Computed values

When Zr6FeGa2 (space group P-62m) is calculated with r2SCAN, the shear modulus is 50.4 GPa, the Young's modulus is 130 GPa, the Poisson ratio is 0.29, the density is 6.88 g/cm³, the hydrostatic bulk modulus is 104 GPa and the universal anisotropy index is 0.02.

When K2WOCl5 (space group I4mm) is calculated with r2SCAN+U+rVV10, the calculated least direct gap is 3.03 eV and the calculated band gap with spin-orbit coupling is 2.93 eV.

We ran r2SCAN on TaRuGa (space group P-62m) and found that its states at the Fermi level is 0.26 per eV per atom.

When C4H14F6N2O6P2U2 (space group P2_1/c) is calculated with r2SCAN+rVV10, the site moments (U) is 1.65 μB.